DFT results

| Compound | Case | Method | Remark | Result |
|---|---|---|---|---|
| single adatom of W on Ta(110) with one quarter of its top-layer sites taken by Ru | - | transition-state theory on r2SCAN+rVV10 | not checked against measurements; the added element's arrangement is assumed; the prefactor is assumed, and may be tenfold off | atomic exchange rate per path, adatom with surface atom, at 25 °C 3.8e-07 s⁻¹; atomic exchange rate per path, adatom with surface atom, at 100 °C 0.0025 s⁻¹; atomic exchange rate per path, adatom with surface atom, at 250 °C 56 s⁻¹; atomic exchange rate per path, adatom with surface atom, at 400 °C 14000 s⁻¹ |
| the aqueous conversion of [Sn(C2O4)(OH)3(H2O)]⁻ (distorted octahedral, singlet, ligand bound by 2 carboxyl O) to [Sn(C2O4)(OH)3]⁻ (trigonal bipyramidal, singlet, ligand bound by 2 carboxyl O) | balanced by liquid water; ligand, in any protonation state: oxalate | ωB97M-V/SMD//B3LYP-D4 with no outer waters | not checked against measurements | standard Gibbs energy change at 25 °C 14.3 kJ mol⁻¹ |
| monoclinic zirconium oxide | silicon-lanthanum pair (Si_Zr–La_Zr), charge 0, spin 1/2, about C1 symmetry, nucleus: O with 3 Zr at 2.03 to 2.14 Å, 2.66 Å from the atom with the most spin | HSE06 | a lower, rearranged state exists | ¹⁷O HFC principal value Aii (lowest in magnitude) -1.86 MHz; intermediate-magnitude principal value of the ¹⁷O hyperfine tensor -1.94 MHz; ¹⁷O A-tensor eigenvalue of largest magnitude -21.1 MHz; core contribution to the ¹⁷O Fermi contact term 5.22 MHz |
| Si-Si bond oxidation by H2O2 with F⁻ ions in aqueous solution, SiF3-SiH3 cluster model of silicon | multi-step oxidation pathway, 3 extra explicit waters, 1 mol L⁻¹ pre-associated etchant | PBE0-D3(BJ)/SMD//B3LYP-D4 | this method missed its lab check; no saddle was found, so a constrained structure stands in for it | ΔG of TS1 for Si-F bond formation at 25 °C with respect to the separate reactants 27.8 kJ mol⁻¹ |